First-principles data

Si(001)-(2×1) surface covered with adsorbed hydrogen, band of the rock of SiH2 bonded to two Si (the higher in wavenumber of 2 such; one mode per cell) at the reacting site before the step H* + H* → H2(g) (with both atoms from the first of two neighbouring top atoms that aren't dimerised (SiH-H and SiH-H); each site atom also has an outer H), cell area 2.4 nm²
functional: r²SCAN+rVV10
remark: not checked against measurements; this method's intensities are noisy on Si and Ge, and weak ones by twofold or more; less sure, as it couples to atoms that were held
out-of-plane IR intensity per cell: 0.3 km/mol

α-cristobalite SiO2(101) with 4.9 single silanols per nm², band of the antisymmetric deformation of CH3 bonded to O (6 modes per cell) at the reacting site after the step O-H* + Hf(OMe)4 → O-Hf(OMe)3* + MeOH, 1.6 nm² cell
functional: PBEsol
remark: not checked against measurements; the product may have lower forms
out-of-plane IR intensity per cell: 5.7 km/mol